DFT results

crystal  symmetry  system  functional  remark  result
amorphous SiO2 with 4.1 OH per nm²  -  reaction O-H* + MoO2Cl2 → O-MoO2Cl* + HCl at a full inhibitor layer of 2,2,6,6-tetramethyl-3,5-heptanedione (enol) (bound by Hthd + OH* → C11H19O2* + H2O; 1.4 per nm²), 1.45 nm² cell, gas at 10 Pa  transition-state theory on rev-vdW-DF2//r2SCAN+rVV10  not checked against measurements; one patch of a glass that a learned potential made; the reference layer relaxed to a lower form; the slab has a lower form; with estimated vibrations  log10(net TOF / s⁻¹) at 250 °C, without competing reactions -3.9; log10(net TOF / s⁻¹) at 400 °C, without competing reactions -3.1; log10(net TOF / s⁻¹) at 550 °C, without competing reactions -2.6
OSiO adsorbed on the Si-terminated (112) surface of tetragonal MoSi$_{2}$  -  -  rev-vdW-DF2  this method missed its lab check; the surface itself rearranges  formation energy referenced to gas-phase H$_{2}$O, SiH$_{4}$ and H$_{2}$ -2.67 eV
Pt(111) with a terrace F coverage of 0.9 nm⁻²  -  etch step *PtF + *F → PtF2(g) (the Pt is an adatom, and takes F from the terrace), 1.07 nm² slab cell  RPBE//r2SCAN+rVV10  not checked against measurements; its electronic state is in doubt; the open-shell product is less sure; the product is barely a minimum  desorption energy of the volatile product 1.61 eV
unpassivated, adsorbate-free Si(001) surface, 2×1  -  reaction NH3(g) → NH2* + H* (dissociative adsorption) at neighbouring atoms of two dimers in one row (bare Si and bare Si), in-plane supercell area 2.36 nm²  transition-state theory on RPBE//r2SCAN+rVV10  r2SCAN+rVV10 missed its lab check on barriers; the path was followed in a higher electronic state  log₁₀ of the rate of crossing the barrier from the gas, per free site, in s⁻¹, at p = 1 Torr and T = 600 °C 2.3; log₁₀ of the rate of crossing the barrier from the gas, per free site, in s⁻¹, at p = 1 Torr and T = 800 °C 2.3; log₁₀ of the rate of crossing the barrier from the gas, per free site, in s⁻¹, at p = 1 Torr and T = 1000 °C 2.3; log10 k (s⁻¹) for barrier crossing from the adsorbed state, 400 °C 5.8; log10 k (s⁻¹) for barrier crossing from the adsorbed state, 600 °C 7.4; log10 k (s⁻¹) for barrier crossing from the adsorbed state, 800 °C 8.4
SiH2(NMe2)2 adsorbed on bare Mo(110)  -  coverage 0.89 × 10¹⁴ cm⁻², molecular state  r2SCAN+rVV10  -  net Bader charge of the adsorbate -0.59 e; work function change upon adsorption -0.99 eV
lutetium-doped wurtzite AlN (8.33% of cation sites)  -  (0001) film, ε$_{xx}$ = ε$_{yy}$ = +1%, single SQS cell (Al$_{44}$Lu$_{4}$N$_{48}$), single ferroelectric domain  r²SCAN  the same calculation in r2SCAN+rVV10 missed its lab check  effective thin-film piezoelectric coefficient d$_{33}$,f (substrate-clamped, along the surface normal) 6.12 pm/V
Al(Me-amd)I2* → AlI$_{2}$* + Me-amd* on Al/Sc-terminated Al$_{3}$Sc(111)  -  Me-amd: N,N'-dimethylacetamidinate  RPBE//rev-vdW-DF2  this method puts whole depositions too far uphill; an adsorbate has partly split  energy change of the surface reaction, each species adsorbed on its own 0.57 eV
tetragonal HfO$_{2}$ (P42/nmc) in which aluminum takes 12.5% of the metal sites by successively filling neighboring metal planes normal to the polar phase's c axis and is compensated by vacancies at 3.12% of the oxygen positions  -  Hf$_{28}$Al$_{4}$O$_{62}$ supercell, cell shape and volume relaxed to zero stress  HSE06 on r2SCAN+rVV10 geometries  not checked against measurements; the tetragonal cell is distorted, and is tetragonal only on average  offset of the highest occupied level from that of the polar Pca2_1 phase, aligned at the anions -0.10 eV; ΔE$_{CBM}$ vs polar Pca21 phase (anion alignment) 0.28 eV
O interstitial in amorphous InGaZnO$_{4}$  -  at a site where it rests at charge 0 as a peroxide ion, with O bonded to Ga at 1.88 Å, Zn at 1.98 Å, and O bonded to Zn at 2.02 Å, In at 2.45 Å, Fermi level at the conduction band minimum, against ½O2  HISS  a learned potential made the glass; not checked against measurements, and a related check on crystals missed; one site in one model; includes a lasting rearrangement of the glass  E^f (q = -2) -2.35 eV
reaction SiF$_{3}$Cl(g) → SiF$_{2}$Cl(g) + F(g)  -  -  CCSD(T)//ωB97X-D3(BJ)  not checked against measurements  bond dissociation energy (BDE) at 0 K 6.97 eV
Cl-adsorbed RuAl(110) (θ = 12.0 Cl/nm², initially adsorbate-free surface)  -  1.00 nm² slab cell  r2SCAN+rVV10  a rebuilt layer, which a real surface needn't reach; r2SCAN+rVV10's magnetism here may be an artefact  mean Bader charge (added Cl bonded to 1 Al and 2 Ru) -0.61 e; mean Cl-Ru bond length (added Cl bonded to 1 Al and 2 Ru) 2.485 Å; mean Cl-Al bond length (added Cl bonded to 1 Al and 2 Ru) 2.312 Å
HfO$_{2}$:Al,Sc (P21/c monoclinic), Al on 3.12% and Sc on 3.12% of cation sites, compensating vacancies on 1.56% of O sites  -  zero pressure, one Hf$_{30}$AlScO$_{63}$ SQS  r2SCAN+rVV10  -  effective coordination number of aluminum 4.9; mean interatomic distance from Al to its bonded neighbors 1.908 Å; effective coordination number of hafnium 6.7; mean interatomic distance from Hf to its bonded neighbors 2.122 Å; effective coordination number of scandium 6.5; mean interatomic distance from Sc to its bonded neighbors 2.148 Å
hydroxylated m-HfO$_{2}$($\bar{1}$11) with terminal and bridging OH coverages of 2.3 and 2.3 nm⁻²  -  F atom (in F4HMoO; bonded to Mo, and to Hf of the surface; one of 2 alike) of the adsorbed product of the step O-MoF5* + H2O → O-MoF4(OH)* + HF (earlier: MoF6 binds at O-H and loses F as HF), at a coverage of 0.76/nm²  r2SCAN ΔSCF on r2SCAN+rVV10 geometries  its lab check passed, but had no case like this; the product may have lower forms  BE(F 1s) relative to E$_{vac}$ of the surface prior to adsorption (single-line experimental calibration) 690.15 eV
α-Al$_{2}$O$_{3}$  #167  point defect Ru$_{i}$, total magnetic moment 1 μB for q = -1 and 0 μB for q = -2  r²SCAN  one charge is never the lowest (negative U)  generalized coordinate change ΔQ, charge states -1/-2 3.59 amu^½ Å; largest single-atom relaxation between charge states -1 and -2 0.32 Å
rutile TiO$_{2}$ with 2 Al_Ti and 1 V_O per 16-f.u. cell  -  film orientation: (110), biaxial strain: +2%, space group: Cm, configuration: lowest in energy found, axes: ideal rutile cell with a ≤ b  DFT-LDA  the same calculation in r2SCAN+rVV10 missed its lab check; the rutile cell can't hold a distortion that may lower it; for one orientation of the dopants; the cell is polar, so this may be a frozen ferroelectric's response; r2SCAN+rVV10 missed a lab check of how strain shifts anatase's soft mode; undoped rutile TiO2 comes out much too soft  a-axis soft-mode frequency 39 cm-1; soft-mode frequency (E ∥ b) 39 cm-1; c-axis soft-mode frequency 79 cm-1; soft-mode fraction of the ionic dielectric tensor component ε$_{ion}$,aa 0.77; ratio of the soft-mode dielectric strength to the ionic permittivity along b 0.77; soft-mode fraction of the ionic dielectric constant along c 0.38
fluorinated β-Ga$_{2}$O$_{3}$(010), θ(F) = 11.6 nm⁻²  -  ligand transfer F* + SnCl4 → Cl* + SnFCl3, which hands Cl to a top Ga atom (originally bonded to 3 F and 2 O), 1.37 nm² slab cell  transition-state theory on rev-vdW-DF2//r2SCAN+rVV10  r2SCAN+rVV10 missed its lab check on barriers; a higher saddle may lie on the way; a lower path may exist; the barrier may be largely the molecule's release from another site; the products lie above the transition state; the surface is metastable, as it has a lower form  log10 of the rate per vacant site in s⁻¹ for barrier crossing from the gas phase, 1 Torr and 150 °C 4.4; log10 of the rate per vacant site in s⁻¹ for barrier crossing from the gas phase, 1 Torr and 250 °C 3.6; log10 of the rate per vacant site in s⁻¹ for barrier crossing from the gas phase, 1 Torr and 350 °C 3.1; log10 k (k in s⁻¹) at 150 °C, starting from the adsorbed state 5.1; log10 k (k in s⁻¹) at 250 °C, starting from the adsorbed state 6.6; log10 k (k in s⁻¹) at 350 °C, starting from the adsorbed state 7.6
reaction Ru(EtCp)2* → Ru(cyclo[C(CHCH3)CHCHCHCH])(EtCp)* + H* on Ru(10-11)  -  -  rev-vdW-DF2  this method missed its lab check  forward activation barrier from the adsorbed reactant 0.37 eV; saddle-point energy with respect to the gaseous reactant -1.29 eV
splitting of the silicon model compound SiH(OH)$_{2}$-SiH$_{3}$ at the Si-Si bond by HF in water  -  3 added explicit waters, c(etchant) = 1 mol/L, associative path instead of the lowest path located  PBE0-D3(BJ)/SMD//B3LYP-D4  this method missed its lab check  Gibbs free energy barrier at 25 °C (largest rise from the reactants or any preceding minimum) 76.9 kJ mol⁻¹
WSi$_{2}$  #139  diffusion of interstitial boron, in the (001) plane, where transport is slowest  PBEsol + harmonic transition-state theory on rescaled r2SCAN geometries and vibrations  not checked against measurements; most of the impurity would be trapped at vacancies, so a measured diffusivity would be lower  base-10 logarithm of the diffusivity D (m²/s) at 100 °C -36.5; base-10 logarithm of the diffusivity D (m²/s) at 400 °C -23.0; base-10 logarithm of the diffusivity D (m²/s) at 800 °C -16.7; effective activation energy of diffusivity, −k$_{B}$ d(ln D)/d(1/T), at 400 °C 2.25 eV; base-10 logarithm of the Arrhenius prefactor for diffusion in m²/s at 400 °C -6.2
a-InGaZnO (In:Ga:Zn = 4:1:1)  -  In atom (bonded to 5 O; to 6 O without the defect; 2.36 Å from the defect) at an O vacancy (charge +2; the missing O was bonded to 3 In and 1 Zn; nearest metals In at 2.3 Å, In at 2.4 Å, In at 2.4 Å, Zn at 2.7 Å and Ga at 3.6 Å)  r²SCAN  not checked against measurements; a learned potential made the glass; includes a lasting rearrangement of the glass; without the cell's charged background, about 0.2 eV higher per unit of positive charge; with the core hole its sign may differ  initial-state ΔBE(In 1s) vs. the In mean in the defect-free film 0.05 eV; ΔE$_{B}$(In 1s, initial state) with respect to the same site in the defect-free cell 0.01 eV
thermal atomic layer deposition of iridium on the Ir(211) surface from CpIr(η4-C4H6) followed by N$_{2}$H$_{4}$  -  doses: 10 Pa for 2 s then 100 Pa for 10 s, with 5 s purges  a mean-field microkinetic model on optB88-vdW//rev-vdW-DF2 (worse than guessing on published processes)  this model missed its lab check; every site acts as a step edge in the model; the precursor already loosens a ligand as it lands; the model has no sink for the precursor's carbon, so any that stays limits growth; no sign that the precursor is stable  upper temperature limit of the ALD window (scanned from 50 to 400 °C) 400 °C
aqueous cleavage of the Si-H bond of Si-H on the dimer of a nine-atom cage cut from Si(100) and capped with H (a cluster model of silicon) by HF2⁻  -  1 M etchant, 3 more waters treated explicitly, associative channel  ωB97M-V/SMD//B3LYP-D4  this method missed its lab check  Gibbs free energy barrier at 25 °C (largest rise from the reactants or any preceding minimum) 111.4 kJ mol⁻¹; log10(k$_{Eyring}$/s⁻¹) per bond at 25 °C with 1 mol/L etchant -6.7; log_10 of the second-order transition-state theory rate constant per bond in M⁻¹ s⁻¹ (25 °C, dilute limit) -6.7
SrRuO$_{3}$/t-BaTiO$_{3}$ (P4mm)/SrRuO$_{3}$ (001) junction with RuO$_{2}$-terminated electrodes at zero bias (short circuit)  -  17 cation planes thick, ending in BaO, cubic perovskite SrRuO3 strained to fit the film, abrupt single-domain model, with Sr in place of all the outermost cations at its top interface, polarized toward the top interface  r2SCAN+rVV10  not checked against measurements  out-of-plane polarization at the film center normalized to the bulk value 63 %
hydroxylated ZnO (wurtzite) (0001), 5.6 bridging OH/nm^2  -  reaction O-H* + ZnMe2 → O-ZnMe* + CH4 (first ligand exchange), in-plane supercell area 1.08 nm²  HSE06-D3(BJ)//r2SCAN+rVV10  not checked against measurements; the polar slab has an unscreened field  adsorption energy before reaction (negative if bound) -1.16 eV; E$_{rxn}$ (separated products vs. separated reactants) -1.33 eV; E(adsorbed products) − E(separated reactants), before desorption -1.57 eV; desorption energy of the gas-phase product 0.25 eV
4-atom aluminum nucleus on the clean distorted cubic TaN(100) surface  -  lowest-energy structure lying parallel to the surface  GGA-PBEsol  a soft, vacancy-free slab, unlike the real crystal  closest Al···Al contact within the cluster 2.86 Å; shortest bond length to surface N 1.94 Å; net Bader charge of the cluster 1.99 e; Hirshfeld-partitioned net spin moment on the supported cluster 0.0 Bohr magnetons; E$_{adh}$, frozen free-cluster reference (positive = bound) 9.35 eV
Al$_{2}$O$_{3}$ on InGaZnO$_{4}$ (both amorphous)  -  model's 8 In atoms bonded to six O in the amorphous InGaZnO4 in a stack  PBEsol on HSE06 geometries  atoms' shifts narrowly missed their lab check; one small model of the interface  average initial-state In 3d core-level shift relative to the mean binding energy inside the amorphous InGaZnO$_{4}$ -0.14 eV; lowest value of the initial-state In 3d core-level shift (CLS) with the mean line inside the a-InGaZnO$_{4}$ layer taken as zero -0.43 eV; max initial-state ΔE$_{B}$(In 3d) relative to the average E$_{B}$ inside the amorphous InGaZnO$_{4}$ 0.22 eV
zinc-blende GaP  -  V$_{P}$-V$_{Ga}$, charge -3, spin 1/2, about Cs symmetry, nucleus: P with 4 Ga at 2.35 to 2.39 Å, 2.39 Å from the atom with the most spin, mean of 2 alike  HSE  the isotropic part lacks core polarization  ³¹P isotropic hyperfine interaction a$_{iso}$ 125 MHz; axial hyperfine parameter b of phosphorus-31 (with A∥ = a + 2b) 15.0 MHz
SiC  P63mc  Ti on Si's site at the stacking fault (4,1) on (0001), 4H polytype, Zhdanov numbers counted towards the Si face, charge 0  r2SCAN (VASP)  not checked against measurements  segregation energy E$_{seg}$ from a cubic site in the bulk to the site nearest the stacking-fault plane (negative values indicate attraction) 0.092 eV; minimum segregation energy over sites near the fault (with respect to the cubic site in the bulk, negative for attraction) 0.005 eV
Si0.5Ge0.5(100)-(2×1), with one F on each dimer atom  -  etch step F2(g) → F (on a further Ge) + F (on its neighbour Si and the site's own Ge), with the surface's Si-Ge (the named bond) parted (the first reaction of F2 near the Ge-Si back bond of (*Si)2(*SiF)GeF), at a site where one Si atom starts bonded to Si at 2.35, Ge at 2.39, Ge at 2.40, Ge at 2.40 Å, 1.22 nm² cell  rev-vdW-DF2//r2SCAN+rVV10  not checked against measurements; one random arrangement of the alloy  adsorption energy before reaction (negative if bound) -0.19 eV; reaction energy relative to the separated reactants -4.86 eV
monoclinic ZrO$_{2}$  -  point defect As$_{Zr}$, Δμ$_{i}$ = 0 for all elements, relative to the elemental phases  r2SCAN with HSE06 band edges  not checked against measurements  defect formation energy at mid-gap 8.34 eV; stable charge state q at midgap E$_{F}$ -1 e
Ni(CO)$_{3}$* → Ni(CO)$_{2}$* + CO* on the Ni/Si-terminated NiSi(010) surface (b < a < c)  -  -  RPBE//rev-vdW-DF2  -  forward activation barrier from the adsorbed reactant 0.11 eV
polar orthorhombic Hf$_{0.5}$Zr$_{0.5}$O$_{2}$ (space group 29) with cation-site Ca at 3.12% and compensating O vacancies on 1.56% of the O sublattice  -  zero pressure, one Zr$_{16}$Hf$_{15}$CaO$_{63}$ SQS  r2SCAN+rVV10  -  effective coordination number of calcium 5.9; mean interatomic distance from Ca to its bonded neighbors 2.298 Å; effective coordination number of hafnium 6.7; mean interatomic distance from Hf to its bonded neighbors 2.129 Å; effective coordination number of zirconium 6.6; mean interatomic distance from Zr to its bonded neighbors 2.143 Å